Simulation summary

[DFT-r2SCAN] scandium titanium tin nitride ScTiSnN in #186: N quadrupolar coupling constant CQ (absolute value) = 0.122 MHz, highest NQR transition frequency for N = 0.092 MHz
[DFT-r2SCAN] intermetallic ScMnCu4Zn2 in #123: Mn quadrupolar coupling constant CQ (absolute value) = 8.72 MHz, highest NQR transition frequency for Mn = 2.62 MHz, Cu-site Vzz = 1.06 ×10²¹ V/m², asymmetry parameter of the electric field gradient at Cu = 0.61, Cu quadrupolar coupling constant CQ (absolute value) = 5.62 MHz, highest NQR transition frequency for Cu = 2.98 MHz
[DFT-r2SCAN] palladium bismuth sulfide Pd8Bi2S in #71: S quadrupolar coupling constant CQ (absolute value) = 2.29 MHz, highest NQR transition frequency for S = 1.25 MHz
[DFT-r2SCAN] Ba2Gd2Si4O13 in #15: Gd quadrupolar coupling constant CQ (absolute value) = 279 MHz, highest NQR transition frequency for Gd = 154 MHz
[DFT-r2SCAN] calcium scandium tin oxide Ca2Sc2Sn2O in #139: O quadrupolar coupling constant CQ (absolute value) = 0.110 MHz, highest NQR transition frequency for O = 0.033 MHz
[DFT-r2SCAN] Pd4BiSb in C2/m: Sb quadrupolar coupling constant CQ (absolute value) = 104 MHz, highest NQR transition frequency for Sb = 31.3 MHz
[DFT-r2SCAN] TiNb in P4/nmm: Nb quadrupolar coupling constant CQ (absolute value) = 16.6 MHz, highest NQR transition frequency for Nb = 2.71 MHz
[DFT-r2SCAN] intermetallic Hf2TiAl in #123: Ti quadrupolar coupling constant CQ (absolute value) = 17.0 MHz, highest NQR transition frequency for Ti = 3.64 MHz, Al-site Vzz = -0.47 ×10²¹ V/m², asymmetry parameter of the electric field gradient at Al = 0.08, Al quadrupolar coupling constant CQ (absolute value) = 1.68 MHz, highest NQR transition frequency for Al = 0.502 MHz
[DFT-r2SCAN] K3NaBe2F8 in P-3m1: Be quadrupolar coupling constant CQ (absolute value) = 0.284 MHz, highest NQR transition frequency for Be = 0.142 MHz
[DFT-r2SCAN] CaTiIr in P4/nmm: Ti quadrupolar coupling constant CQ (absolute value) = 15.7 MHz, highest NQR transition frequency for Ti = 3.37 MHz
[r²SCAN+rVV10] RuBrF3 in #65: Br quadrupolar coupling constant CQ (absolute value) = 284 MHz, highest NQR transition frequency for Br = 145 MHz
[DFT-r2SCAN] LaRuGa4 in Cmcm: Ru quadrupolar coupling constant CQ (absolute value) = 53.7 MHz, highest NQR transition frequency for Ru = 15.5 MHz
[r²SCAN+rVV10] Cs2HfSeS2 in #63: S quadrupolar coupling constant CQ (absolute value) = 0.468 MHz, highest NQR transition frequency for S = 0.234 MHz
[r²SCAN+rVV10] BaV2F12 in C2: V quadrupolar coupling constant CQ (absolute value) = 0.930 MHz, highest NQR transition frequency for V = 0.184 MHz
[DFT-r2SCAN] scandium zirconium nitride ScZrN in #156: Zr quadrupolar coupling constant CQ (absolute value) = 15.2 MHz, highest NQR transition frequency for Zr = 4.55 MHz, N-site Vzz = -0.14 ×10²¹ V/m², asymmetry parameter of the electric field gradient at N = 0.00, N quadrupolar coupling constant CQ (absolute value) = 0.071 MHz, highest NQR transition frequency for N = 0.053 MHz
[r²SCAN+U] Rb2CeCuF8 in P-1: Cu quadrupolar coupling constant CQ (absolute value) = 79.4 MHz, highest NQR transition frequency for Cu = 39.8 MHz
[r²SCAN+U] BaMn(PO4)2 in P-3: Mn quadrupolar coupling constant CQ (absolute value) = 7.68 MHz, highest NQR transition frequency for Mn = 2.30 MHz, P-site Vzz = -2.15 ×10²¹ V/m², asymmetry parameter of the electric field gradient at P = 0.00
[r²SCAN+rVV10] TlCeTeS in #160: S quadrupolar coupling constant CQ (absolute value) = 1.28 MHz, highest NQR transition frequency for S = 0.638 MHz
[DFT-r2SCAN] Ca3La3(BO3)5 in P63mc: La quadrupolar coupling constant CQ (absolute value) = 39.7 MHz, highest NQR transition frequency for La = 8.45 MHz
[r²SCAN+U] cesium gallium vanadium fluoride CsGaVF6 in #149: Ga quadrupolar coupling constant CQ (absolute value) = 4.13 MHz, highest NQR transition frequency for Ga = 2.07 MHz, V-site Vzz = 1.42 ×10²¹ V/m², asymmetry parameter of the electric field gradient at V = 0.00, V quadrupolar coupling constant CQ (absolute value) = 1.79 MHz, highest NQR transition frequency for V = 0.383 MHz
[DFT-r2SCAN] SrCa2 in P-3m1: Ca quadrupolar coupling constant CQ (absolute value) = 0.233 MHz, highest NQR transition frequency for Ca = 0.050 MHz
[DFT-r2SCAN] KHgAsO4 in #82: As quadrupolar coupling constant CQ (absolute value) = 12.1 MHz, highest NQR transition frequency for As = 6.03 MHz, O-site Vzz = 12.9 ×10²¹ V/m², asymmetry parameter of the electric field gradient at O = 0.40, O quadrupolar coupling constant CQ (absolute value) = 8.02 MHz, highest NQR transition frequency for O = 2.34 MHz
[r²SCAN+rVV10] RbCaGeBr5 in #15: Ca quadrupolar coupling constant CQ (absolute value) = 2.05 MHz, highest NQR transition frequency for Ca = 0.435 MHz, Ge-site Vzz = -2.71 ×10²¹ V/m², asymmetry parameter of the electric field gradient at Ge = 0.33, Ge quadrupolar coupling constant CQ (absolute value) = 12.9 MHz, highest NQR transition frequency for Ge = 2.12 MHz
[DFT-r2SCAN] ErBi2O4I in P4/mmm: O quadrupolar coupling constant CQ (absolute value) = 3.91 MHz, highest NQR transition frequency for O = 1.07 MHz, I-site Vzz = 15.3 ×10²¹ V/m², asymmetry parameter of the electric field gradient at I = 0.00, I quadrupolar coupling constant CQ (absolute value) = 254 MHz, highest NQR transition frequency for I = 76.2 MHz